Computed values

the K<sub>2</sub>VO<sub>2</sub>F<sub>3</sub>(0 0 1) surface (Pnma, No. 62) (K termination above F, from the bulk band edges) was studied in r²SCAN, where its E<sub>vac</sub> − E<sub>CBM</sub> equals 2.09 eV.
Within r²SCAN, Be on Ga's site next to Sc on Ga's site in wurtzite GaN (P63mc) is found to have an E<sub>bind</sub> ((Be<sub>Ga</sub>-Sc<sub>Ga</sub>)<sup>0</sup> formed from Be<sub>Ga</sub><sup>0</sup> + Sc<sub>Ga</sub><sup>0</sup>, positive if bound) of 0.15 eV and an E<sub>bind</sub> ((Be<sub>Ga</sub>-Sc<sub>Ga</sub>)<sup>-</sup> formed from Be<sub>Ga</sub><sup>-</sup> + Sc<sub>Ga</sub><sup>0</sup>, positive if bound) of 0.07 eV.
The O self-interstitial in γ-BiBO (P2<sub>1</sub>/c, No. 14) was studied in r2SCAN with HSE06 band edges (remark: further charges may be stable), where its no-phonon line energy for hole trapping by the defect in charge state -2 equals 2.65 eV, its relaxation energy E<sub>rel</sub> (hole capture, initial charge -2) equals 1.27 eV, its average phonon energy for hole capture in charge state -2 equals 54 meV, its lower bound to the Huang-Rhys S factor for hole capture at a centre in charge state -2 equals 23.6, its crossing-point barrier for nonradiative multiphonon hole capture by the center in charge state -2 equals 0.37 eV and its PL peak position for radiative hole capture by the -2 charge state equals 1.38 eV.
N on O's site in La2MgTiO6 (P21/c) (site 4e at 0.26 0.71 0.04) was studied in HSE06 (remark: further charges may be stable), where its E(3+/2+) - E<sub>VBM</sub> equals 1.47 eV, its E<sub>CBM</sub> - E(3+/2+) equals 3.47 eV, its E(2+/0) - E<sub>VBM</sub> equals 1.56 eV, its E<sub>CBM</sub> - E(2+/0) equals 3.38 eV, its acceptor ionization energy (0/-) equals 1.73 eV and its E<sub>CBM</sub> - E(0/-) equals 3.21 eV.
Br substituting for Se in SiSe<sub>2</sub> (silicon diselenide) (I-42d, No. 122) was studied in r2SCAN+rVV10 with HSE06 band edges, where its number of unpaired electrons per defect of charge +1 equals 0.00, its number of unpaired electrons per defect of charge 0 equals 1 and its number of unpaired electrons per defect of charge -1 equals 0.00.
Within r2SCAN with HSE06 band edges, Sb substituting for Sn in Sr<sub>2</sub>Sn (Pnma, No. 62) is found to have an E(+/0) - E<sub>VBM</sub> of 0.58 eV and a donor ionization energy (+/0) of 0.01 eV.
Within r2SCAN+rVV10, the (10-11) surface of AlGeTe3 (P-31m) (ending in Te over Ge) is found to have a surface energy γ of 0.47 J/m2.
Within r2SCAN+rVV10 with HSE06 band edges, C substituting for P in Ca<sub>6</sub>Sb<sub>2</sub>AsP (P2<sub>1</sub>/c, No. 14) is found to have a number of unpaired electrons per defect of charge +1 of 2, a number of unpaired electrons per defect of charge 0 of 1 and a number of unpaired electrons per defect of charge -1 of 0.00.
The Ga self-interstitial in ZB gallium(III) arsenide (in the growth environment that most promotes this defect) was studied in r2SCAN with HSE06 band edges, where its formation energy with the Fermi level at midgap equals 2.68 eV.
Antisite Te on the Sn sublattice in Sn<sub>2</sub>TeSe<sub>6</sub> (C2/m, No. 12) (in the growth environment that most promotes this defect) was studied in r2SCAN+rVV10 with HSE06 band edges (remark: further charges may be stable), where its E<sub>form</sub> at the VBM (q = 0) equals 0.03 eV.
O substituting for As in Rb<sub>2</sub>Mg<sub>5</sub>As<sub>4</sub> (Cmcm, No. 63) (8f (0, 0.27, 0.1)) was studied in r2SCAN+rVV10 with HSE06 band edges, where its emission bandwidth at room temperature for hole capture by a center of charge 0 equals 0.37 eV.
As substituting for Se in Tl<sub>2</sub>HfSe<sub>3</sub> (P2<sub>1</sub>/m, No. 11) (2e site (0.69, 0.25, 0.01)) was studied in r2SCAN+rVV10 with HSE06 band edges, where its acceptor ionization energy (0/-) equals 0.01 eV.